Computed values

Task: estimate the rigid-ion Morse (force field) result for ordered Sr0.5Ca0.5O in R-3m (-2% biaxial strain in the (0001) plane).
Answer: volume 14.9 Å³/atom

Task: estimate the r²SCAN result for Fe2MoB4 in Immm (-2% biaxial strain in the (001) plane).
Answer: calculated band gap 0.00 eV

Q: What does PBEsol+DMFT give for Mo3VS7Se in P3m1 (on the lattice of NbMo3S7Se)?
A: The calculated band gap is 0.00 eV.

Task: estimate the r²SCAN result for AuScTe2 in R-3m.
Answer: lattice constant a 4.221 Å, lattice constant c 20.55 Å, density 7.812 g/cm³ and mean distance to the nearest neighbour 2.973 Å

Task: estimate the SCAN0 result for C14H24CoN2O15As4 in C2/c (on the lattice of C14H24CoN2O15P4) (remark: doubtful: the run may have ended in a false, metastable or unconverged electronic or spin state).
Answer: largest spin moment on one atom 0.900 μB

Q: What does PET-MAD-S 1.6 (machine-learned potential) give for ordered Si0.5Sn0.5 in P3m1 (-1.5% biaxial strain in the (0001) plane)?
A: The volume is 26.8 Å³/atom.

Task: estimate the r²SCAN result for Zr2Mo3WO16 in P1.
Answer: volume 13.1 Å³/atom

Q: What does MS0 give for HgCd3Se2Te2 in P3m1?
A: The energy of formation is -0.46 eV/atom.

Q: What does r²SCAN give for Al2GaP3 in P3m1 (+1.6% uniaxial strain along [0001]) (remark: without LO-TO splitting)?
A: The top optical phonon is 443 cm-1.

Q: What does PET-OMat-S+D3(BJ) (machine-learned potential) give for HgBaNaSb in F-43m?
A: The bulk modulus is 29 GPa.

Q: What does r²SCAN give for B-tantalum(V) oxide (-3% uniaxial strain along [100]) (remark: doubtful)?
A: The hole mass (harmonic mean over directions) is 3.662 m_e.

Task: estimate the PET-OMat-S (machine-learned potential) result for CoRbS2 in R-3m.
Answer: volume 19.7 Å³/atom

Q: What does MACE-MPA-0 (machine-learned potential) give for Pb4HgS4Te in I4/m (remark: without LO-TO splitting)?
A: The top optical phonon is 200 cm-1.

Q: What does LDA give for cubic cesium manganese trichloride?
A: The largest spin moment on one atom is 4.085 μB, the magnetocrystalline anisotropy (positive for an easy axis) is 0.000 meV/atom, the magnetocrystalline anisotropy per volume (positive for an easy axis) is 0.000 MJ/m³ and the orbital moment of the most magnetic element is 0.010 μB.

Q: What does r²SCAN give for Zn6STeSe4 in C2/m?
A: The mean distance from the Zn site to its 6 nearest neighbours is 2.684 Å.

Task: estimate the GFN1-xTB (tight binding) result for Al6BAs7 in R3m.
Answer: volume 20.5 Å³/atom